{"compound": "Zn3Be3Se5Te", "space_group": "P3m1", "method": "DFT (r2SCAN)", "effective mass of electrons [mₑ]": 0.18}
{"compound": "LaAuZnP2", "space_group": "P3m1", "method": "DFT (r2SCAN)", "remark": "without LO-TO splitting", "highest optical phonon frequency at Γ [1/cm]": 279}
{"compound": "Fe2Pt3Ni", "space_group": "C2/m", "method": "DFT-PBEsol", "remark": "without LO-TO splitting", "highest optical phonon frequency at Γ [1/cm]": 243}
{"compound": "RhBaGe₃", "space_group": "#42", "method": "BEEF-vdW", "calculated band gap Eg [eV]": 0.0}
{"compound": "SrC₂", "space_group": "#12", "method": "DFT (r2SCAN)", "volumetric mass density [g cm⁻³]": 3.194, "⟨dNN⟩ [Å]": 1.754, "lattice constant a [Å]": 7.617, "lattice parameter b [Å]": 4.093, "c [Å]": 7.815, "β angle of the conventional unit cell [°]": 107.7, "experimental value": "SrC2 (I4/mmm): density 3.19 g/cm³ (pycnometry)"}
{"compound": "Ge₂Sn₃", "space_group": "#160", "method": "DFT (LDA)", "lowest zone-center optical phonon frequency (negative if imaginary) [1/cm]": 31.68}
{"compound": "Sn₂Al₃RuSc₃", "space_group": "#189", "method": "rev-vdW-DF2", "volume per atom [A^3/atom]": 19}
{"compound": "In₃ZnAg₄La₂", "space_group": "#38", "method": "hybrid DFT (HSE06)", "remark": "doubtful: this method may have relaxed the cell to another structure than the given one", "volume per atom [A^3/atom]": 24}
{"compound": "LaCa₂S₃", "space_group": "#164", "method": "DFT-PBEsol", "lowest zone-center optical phonon frequency (negative if imaginary) [1/cm]": 106.8}
{"compound": "AuPO₄", "space_group": "#82", "method": "optB88-vdW", "effective mass of electrons [mₑ]": 2.83}
{"compound": "TaTiSi", "space_group": "#129", "method": "optB88-vdW", "N(E) within ~0.2 eV of EF [states/eV per atom]": 0.584}
{"compound": "PtFe₄Cr", "space_group": "#216", "method": "PET-OMat-S (machine-learned potential)", "bulk modulus [GPa]": 146}
{"compound": "ZrW2S5Se", "space_group": "Cm", "system": "+1.5% biaxial strain in the (001) plane", "method": "r²SCAN+rVV10", "maximum first-shell bond length around tungsten [Å]": 2.825, "strain along the (001) plane normal [%]": -0.773}
{"compound": "Cd₃MgS₃Se", "space_group": "#156", "system": "pressurized to 3 GPa", "method": "PET-MAD-S 1.6 (machine-learned potential)", "remark": "without LO-TO splitting", "highest optical phonon frequency at Γ [1/cm]": 340}
{"compound": "Sc₂MgO₄", "space_group": "#160", "method": "DFT-PBEsol", "lowest zone-center optical phonon frequency (negative if imaginary) [1/cm]": 142.5, "relative permittivity εr (electronic contribution, averaged over directions)": 4.078, "lattice thermal conductivity at 300 K, averaged over x, y and z [W/(m K)]": 16.19, "300 K lattice thermal conductivity (LTC) transverse to the c axis [W/(m K)]": 17.27, "c-axis phonon thermal conductivity κph at T = 300 K [W/(m K)]": 14.04, "average κL at 300 K (isotopically pure) [W/(m K)]": 16.27}
{"compound": "InAg₂F₅", "space_group": "#71", "method": "DFT (r2SCAN)", "volumetric mass density [g cm⁻³]": 5.949, "⟨dNN⟩ [Å]": 2.168, "lattice constant a [Å]": 4.132, "lattice parameter b [Å]": 5.647, "c [Å]": 10.18, "average In-site bond length (6 nearest neighbors) [Å]": 2.064}